SiP [P63/mmc] by HSE06+D3 → net magnetic moment 0.0 μB per atom
orthorhombic CaB6O4N4 [Pbcn, #60] by HSE06 → volume 10 Å³ per atom